Calculated properties

Calculations on Ca2BiVO6 [Cmc21] with HSE06 yield a computed minimum direct energy gap of 4.21 eV and a bandgap calculated with spin–orbit coupling (SOC) of 4.03 eV. Calculations on V on In's site in BaIn2Se4 [Fddd] with the study of a defect (r²SCAN+rVV10, against HSE06's band edges) yield an E_form (mid-gap Fermi level, growth conditions favoring the defect) of 0.63 eV. With r²SCAN+rVV10, we obtain for SeF6 (10-14) [R-3] a surface energy γ of 0.1 J m-2. Calculations on ZrSr7Si6O21 [R-3] with DD-r²SCANH with spin-orbit coupling yield an offset of the lowest direct gap above the band gap computed with DD-r²SCANH of 0.00 eV. With r2SCAN, we obtain for ScBa2LiO4 [P4/mmm] a mass per unit volume of 4.77 g/cc, an energy relative to competing phases of 81 meV/atom and a cohesive energy Ec of 5.55 eV per atom. Calculations on ZnIrHf [Cmcm] with r2SCAN yield a computed Eg of 0.0 eV. With r2SCAN, we obtain for Sc5Te4 [I4/m] a formation energy per atom of -1.1 eV per atom. Calculations on NbHfSrNaO6 [F-43m] with r2SCAN yield a formation energy per atom of -3.2 eV per atom.